formula & space group & system & functional & remark & result & measured \\
\hline
V$_{15}$Co & Cmmm & neutral missing vanadium atom (Va$_{\mathrm{V}}$) (site 3 of 7), supercell of 32 atoms, under cobalt-rich conditions & SOGGA & doubtful: it includes the strain energy of another functional's geometry & E$_{form}$ 2.52 eV & - \\
Fe3Ni5 & Cmmm & Ru substituting for Fe (next to 4 Fe and 8 Ni), 1 in 12 & r²SCAN+rVV10 & doubtful: it includes the strain energy of another functional's geometry & substitution energy 0.49 eV & - \\
Cr$_{2}$C & I4/mcm & - & r²SCAN-L & - & calculated band gap E$_{g}$ 0.00 eV & - \\
Ca$_{2}$Rh$_{4}$InSb$_{3}$ & P$\bar{4}$m2 & neutral missing rhodium atom (v$_{\mathrm{Rh}}$) (site 2 of 3), supercell of 30 atoms & DFT (r2SCAN) & - & average outward movement of the atoms coordinating the defect site -0.126 Å; maximum displacement of a host atom from its unrelaxed position 0.137 Å & - \\
Mo$_{4}$C$_{3}$ & R3m & neutral missing molybdenum atom (v$_{\mathrm{Mo}}$) (site 2 of 4), supercell of 28 atoms & DFT (r2SCAN) & - & average outward movement of the atoms coordinating the defect site -0.033 Å; maximum displacement of a host atom from its unrelaxed position 0.151 Å & - \\
CdHg$_{6}$SeTe$_{6}$ & Imm2 & - & Stillinger-Weber (force field) & - & atomic volume 32.8 Å^3/atom & - \\
Sn$_{5}$Ge$_{2}$Si$_{5}$ & Pm & bismuth substituting for tin (Bi$_{\mathrm{Sn}}$) (next to 1 Ge and 3 Sn), 1/10 substitution & optB88-vdW & doubtful: it includes the strain energy of another functional's geometry & substitution energy 0.68 eV & - \\
Cd$_{5}$BeS$_{3}$Te$_{3}$ & Cm & - & DFT-PBEsol & - & formation enthalpy -0.49 eV per atom & - \\
LaTa2Ir2 & I4/mmm & - & GAM & - & average DOS within approximately ±0.4 eV of the Fermi level 0.703 states/eV per atom & - \\
(101)-oriented PdSn$_{4}$ surface & P4/nbm & film 8.5 angstroms in thickness & DFT (LDA) & - & average DOS within approximately ±0.2 eV of the Fermi level 0.372 states/eV per atom & - \\
YbRu$_{2}$Si$_{2}$ & - & (100) film, roughly 8 Å in thickness, outermost Ru sites occupied by Au & DFT-PBEsol & doubtful & average DOS within approximately ±0.2 eV of the Fermi level 1.436 states/eV per atom & - \\
LaSF & P-6m2 & (11-20) surface, 8.2 Å film & HSE12s & - & calculated band gap E$_{g}$ 2.93 eV & bulk LaSF (tetragonal, PbFCl type, P4/nmm): optical gap 3.0 eV (diffuse reflectance) \\
(110)-oriented BSi$_{2}$P surface & I$\bar{4}$2d & film 12.3 angstroms in thickness & vdW-DF3-opt2 & doubtful: it includes the strain energy of another functional's geometry & surface energy γ 1.99 J/m2 & - \\
(10$\bar{1}$0)-oriented ScPdGa surface & P$\bar{6}$2m & film 6.3 angstroms in thickness & TASK & - & average DOS within approximately ±0.2 eV of the Fermi level 0.619 states/eV per atom & - \\
MnPtSe$_{4}$ & C2/m & sheet, 1 ML & TM & not the ground state; doubtful: it includes the strain energy of another functional's geometry & formation enthalpy -0.38 eV per atom & - \\
V$_{4}$Co$_{3}$Pd$_{3}$ & Pm & - & DFT-PBEsol & - & calculated band gap E$_{g}$ 0.00 eV & - \\
WTa$_2$CN$_2$ & P1, triclinic & S incorporated on the N sublattice (site 2 of 2), 1 of 12 replaced & DFT (r2SCAN) & - & substitution energy 3.41 eV & - \\
Cd4HgS4Se & Cm & - & SG4 & - & calculated widest DOS gap near the Fermi level E$_{F}$ 0.425 eV; calculated HOMO-LUMO energy gap ΔE$_{HL}$ 0.425 eV & - \\
Y$_{3}$Pt$_{4}$Ge$_{4}$ & C2/m & neutral missing platinum atom (v$_{\mathrm{Pt}}$), supercell of 33 atoms & r²SCAN+D3(BJ)-ATM & - & average DOS within approximately ±0.4 eV of the Fermi level 0.392 states/eV per atom & - \\
ordered CaAu$_{5}$Al$_{0.5}$Ga$_{0.5}$ & P$\bar{4}$m2 & - & DFT-PBEsol & - & average DOS within approximately ±0.4 eV of the Fermi level 0.355 states/eV per atom; energy relative to the composition-weighted average of CaAu$_{5}$Ga and CaAu$_{5}$Al in their I$\bar{4}$m2 forms -0.846 meV/atom & - \\
HfRh$_{3}$B & Pm$\bar{3}$m & neutral missing boron atom (v$_{\mathrm{B}}$), supercell of 35 atoms & DFT (r2SCAN) & doubtful: the moment doesn't fit the electron count, so bands are partly filled on this k-mesh & calculated HOMO-LUMO energy gap ΔE$_{HL}$ 0.000 eV & - \\
Cs2NH5 & Cm & - & RS-DDH & - & calculated widest DOS gap near the Fermi level E$_{F}$ 5.248 eV; calculated HOMO-LUMO energy gap ΔE$_{HL}$ 5.248 eV & - \\
Cs$_{2}$SiH$_{6}$ & P$\bar{3}$m1 & neutral cesium self-interstitial (Cs$_{\mathrm{i}}$), 54-atom cell, μ$_{i}$ = μ$_{i}$(pure element) & DFT (LDA) & doubtful: it includes the strain energy of another functional's geometry & E$_{form}$ 2.37 eV & - \\
(11$\bar{2}$0)-oriented BeZn$_{3}$Se$_{4}$ surface & R3m & film 7.8 angstroms in thickness & r²SCAN+rVV10 & - & ionization potential (IP) 6.07 eV & - \\
Ba$_{2}$AgAu$_{4}$Sb$_{3}$ & C222 & - & DFT-PBEsol & - & average DOS within approximately ±0.4 eV of the Fermi level 0.314 states/eV per atom & - \\
(10$\bar{1}$0)-oriented Sr$_{2}$Ag$_{6}$In surface & P$\bar{3}$m1 & film 15.9 angstroms in thickness & DFT (r2SCAN) & - & surface energy γ 0.69 J/m2 & - \\
W4SnS10 & Cm & sheet, 1 layer & PET-OMat-S+D3(BJ) (machine-learned potential) & - & energy of cleavage 0.47 J/m2 & - \\
NiCo$_{2}$Te$_{4}$ & I4$_{1}$/amd & neutral antisite cobalt on the nickel sublattice (Co$_{\mathrm{Ni}}$), 28-atom cell, μ$_{i}$ = μ$_{i}$(pure element) & DFT (LDA) & doubtful: it includes the strain energy of another functional's geometry & E$_{form}$ 0.50 eV & - \\
Y2PtAs2 & - & (11-20) film, about 8 Å thick (on the ordered crystal's own axes), with Ag for the outermost Pt & DFT-PBEsol & - & work function φ 3.67 eV & - \\
(0001)-oriented MgCu$_{2}$Zn$_{4}$ surface & R$\bar{3}$m & film 18.5 angstroms in thickness & DFT (r2SCAN) & - & work function φ 3.90 eV & - \\
Ba5GaSi2 & Fmmm & K substituting for Ba (13-fold site), 1 in 20 & DFT (r2SCAN) & - & substitution energy 0.89 eV & - \\
ordered Ta$_{0.75}$Nb$_{0.25}$Zn$_{3}$ & P$\bar{6}$m2 & - & SevenNet-l3i5 (machine-learned potential) & - & bulk modulus 84 GPa & - \\